Crystal  Case  Functional  Remark  Result
Si(nPr)Cl3 adsorbed on TiN(111), with a full layer of O in the places of the next N  non-dissociative adsorption, θ = 1.08 nm⁻²  r2SCAN+rVV10  an idealized termination  net charge of the adsorbed species by Bader partitioning 0.02 e; work function change upon adsorption 0.18 eV
monoclinic (P21/c) ZrO2 with Sc on 12.5% of the cation sites and Nb on 12.5% of the cation sites  stress-free, one quasi-random Zr24Sc4Nb4O64 cell  LDA  not checked against measurements  mean optical dielectric constant 5.49